Calculated properties

Formula & System & Theory & Calculated smallest direct gap [eV] & observed \\
\hline
rhombohedral tungsten disulfide & nanosheet, 4 ML & rSCAN & 1.788 & bulk WS2 (3R, R3m): smallest direct gap 2.06 eV (77 K, A exciton transition energy, exciton binding not added) \\